Q: What does HSEsol give for CdCoO2 (P-4m2, #115) (remark: not the ground state)?
A: The largest on-site spin moment is 2.661 μB.

Task: estimate the LDA+SOC result for B2 ZrRu (Pm-3m, #221).
Answer: theoretical E_g 0.00 eV